{"compound": "Cl4KTl3", "space_group": "Im-3m, cubic", "method": "G0W0@r2SCAN (with r2SCAN's spin-orbit coupling added)", "calculated least direct gap by G0W0 with spin-orbit coupling [eV]": 3.35, "calculated excess of the least direct gap over the band gap by G0W0 with spin-orbit coupling [eV]": 0.00}
{"compound": "Br2Cl4K2PbSn", "space_group": "P21/m, monoclinic", "method": "G0W0@r2SCAN (with r2SCAN's spin-orbit coupling added)", "calculated least direct gap by G0W0 with spin-orbit coupling [eV]": 4.52, "calculated excess of the least direct gap over the band gap by G0W0 with spin-orbit coupling [eV]": 0.17}
{"compound": "In5O18Sc3Sn2Zn2", "space_group": "P3, trigonal", "method": "G0W0@r2SCAN (with r2SCAN's spin-orbit coupling added)", "calculated least direct gap by G0W0 with spin-orbit coupling [eV]": 4.15, "calculated excess of the least direct gap over the band gap by G0W0 with spin-orbit coupling [eV]": 0.02}
{"compound": "Ca2Cs7H11", "space_group": "I4/mmm, tetragonal", "method": "G0W0@r2SCAN (with r2SCAN's spin-orbit coupling added)", "calculated least direct gap by G0W0 with spin-orbit coupling [eV]": 4.86}